Simulation summary

Q: What does r2SCAN+rVV10 give for InZrSbO6 (space group P21/c)?
A: The formation energy is -2.42 eV/atom.

Task: estimate the r2SCAN meta-GGA result for YHf3N3 (space group R3m).
Answer: formation energy -1.68 eV/atom

Q: What does r2SCAN meta-GGA give for BaSrCu2S3 (space group C2)?
A: The formation energy is -1.47 eV/atom.

Q: What does r2SCAN+rVV10 give for Cu2Sn3SiN4 (space group Cm)?
A: The formation energy is -0.21 eV/atom.

Q: What does r2SCAN meta-GGA give for BeMgSi2 (space group P42/nmc)?
A: The formation energy is 0.13 eV/atom.

Task: estimate the r2SCAN meta-GGA result for Sr6(O2)7 (space group P-1).
Answer: formation energy -1.83 eV/atom

Task: estimate the r2SCAN meta-GGA result for SnTa (space group Pnma).
Answer: formation energy 0.19 eV/atom

Task: estimate the r2SCAN+U result for WSiO3 (space group Pmma).
Answer: formation energy -2.04 eV/atom

Q: What does r2SCAN meta-GGA give for KCs5AsI3 (space group Pmc21) (non-spin-polarized)?
A: The formation energy is -1.20 eV/atom.

Q: What does r2SCAN meta-GGA give for Cu29MgO24(AsO4)4 (space group P-1)?
A: The formation energy is -0.92 eV/atom.

Q: What does r2SCAN meta-GGA give for Be4Ge5Sb6Te (space group F-43m)?
A: The formation energy is -0.05 eV/atom.

Q: What does r2SCAN meta-GGA give for Mo5N4 (space group P3m1)?
A: The formation energy is -0.46 eV/atom.

Q: What does r2SCAN+rVV10 give for AlCrO4F (space group Pnna)?
A: The formation energy is -2.50 eV/atom.

Task: estimate the r2SCAN+U result for OsCrSr2O6 (space group C2/m).
Answer: formation energy -2.45 eV/atom

Q: What does r2SCAN meta-GGA give for Cr7Ge (space group R-3m)?
A: The formation energy is 0.02 eV/atom.

Task: estimate the r2SCAN meta-GGA result for Rh2ZnO5 (space group Pnma).
Answer: formation energy -1.06 eV/atom